{"compound": "alpha-quartz silica", "space_group": "P3_221, trigonal", "system": "C-on-O substitution, charge +1, spin 1/2, about C1 symmetry, nucleus: O with 2 Si at 1.60 to 1.61 Å, 2.63 Å from the atom with the most spin", "method": "HSE06 hybrid DFT", "remark": "this charge is never the stable one", "PAW-sphere p spin population of the atom [electrons]": 0.011}
{"compound": "monoclinic hafnium oxide", "system": "Fe-on-Hf substitution, charge -2, spin 2, about C1 symmetry, nucleus: O with 3 Hf at 2.09 to 2.15 Å, 2.45 Å from the atom with the most spin", "method": "HSE06 hybrid DFT", "PAW-sphere p spin population of the atom [electrons]": 0.016}
{"compound": "β-silicon nitride", "system": "Si interstitial, charge +3, spin 1/2, about Cs symmetry, nucleus: N with 4 Si at 1.77 to 1.93 Å, 1.93 Å from the atom with the most spin, mean of 2 alike", "method": "HSE06 hybrid DFT", "PAW-sphere p spin population of the atom [electrons]": 0.014}
{"compound": "alpha-Al2O3", "space_group": "R-3c", "system": "Cu on Al's site, charge -1, spin 1/2, about C1 symmetry, nucleus: O with 3 Al at 1.81 to 1.91 Å and 1 Cu at 1.98 Å, 1.98 Å from the atom with the most spin, mean of 2 alike", "method": "HSE06 hybrid DFT", "PAW-sphere p spin population of the atom [electrons]": 0.018}